DFT results

- ZnRu₂B₂ (P4/mbm, tetragonal), constrained to the MgRu₂B₂ lattice: HSE06 calculated bandgap energy 0.0 eV
- ScHf2Zr2 (C2/m): HSE06 calculated bandgap energy 0.0 eV
- V3IrGeSi3 (R3): HISS calculated bandgap energy 0.0 eV
- In₆WO₁₂ (R-3, rhombohedral): LDA calculated bandgap energy 2.0 eV